r²SCAN+rVV10 run on CaAlO(BO3) [Ccc2] finished: formation energy = -3.2 eV atom⁻¹
r²SCAN+rVV10 run on In32CP31 [P-43m] finished: atomic volume = 25 A^3/atom
rev-vdW-DF2 run on YC (yttrium monocarbide) [C2/m] finished: net magnetic moment μ = 0.0 Bohr magnetons per atom
HSE06 run on beta-Li3PO4 [Pmn21] finished: theoretical electronic band gap = 8.0 eV [experiment: Li3PO4 (γ, Pnma): band gap 8.0 eV (single crystal)]
r2SCAN run on Ti6AuSn [Pm-3], (321) facet finished: surface energy γ = 2.0 J m⁻²
r2SCAN run on Sr3Ru4Ge4 [I-43m], (110) facet finished: surface energy γ = 1.2 J m⁻²
r²SCAN+rVV10 run on Ba3Bi2O [Cmcm] finished: modulus of rigidity (G) = 19 GPa, elastic modulus (E) = 47 GPa
r2SCAN run on MgZrO3 (magnesium zirconium trioxide) [R-3], v_O[0] finished: change in net spin moment caused by a single vacancy = 0.00 Bohr magnetons
r2SCAN run on Hg3SeS2 [Cc], v_Hg[0] finished: change in net spin moment caused by a single vacancy = 0.00 Bohr magnetons
r²SCAN+rVV10 run on C6O3N6 [P6_3/m], (10-11) facet finished: surface energy γ = 0.1 J m⁻²
r2SCAN run on Ti6Ni16Ge7 [Fm-3m] finished: bulk modulus K = 197 GPa
r2SCAN run on Nb4ZnGaC2 [P-6m2] finished: modulus of rigidity (G) = 105 GPa, elastic modulus (E) = 263 GPa